| Formula | Space group | System | Theory | Remark | Surface formation energy [J m⁻²] |
|---|---|---|---|---|---|
| FeW4N70Br(010) | P1 | - | r2SCAN+rVV10 | perhaps lowered by a distortion | 0.17 |
| PtMgTe(210) | F-43m | - | r2SCAN+rVV10 | - | 0.92 |
| AlScO3(21-30) | P63/mmc | - | r2SCAN meta-GGA | - | 1.41 |
| RbSc3Th2Se6 | P-3m1 | (01-13) surface | r2SCAN meta-GGA | - | 0.56 |
| Zr8O3N2(001) | C2/m | - | r2SCAN meta-GGA | - | 1.78 |
| Lu2Cu2O5 | Pna21 | (101) surface | r2SCAN+U+rVV10 | may be polar | 1.58 |
| Au8Cu2Pd5Zr5(10-1) | P2/c | - | r2SCAN meta-GGA | - | 1.60 |
| WNb7Ta7PtO40(010) | Cm | - | r2SCAN meta-GGA | - | 1.20 |